DFT results

monoclinic HfO2 in P21/c, In on Hf's site next to a vacancy of O, charge -2, spin 1/2, on the O site with 3 Hf at a mean 2.08 Å, about C1 symmetry
functional: DD-PBE0 on HSE06 geometries
net unpaired spin on all hafnium atoms combined: 0.61 electrons
net unpaired spin on all indium atoms combined: 0.05 electrons
net unpaired spin on all oxygen atoms combined: 0.34 electrons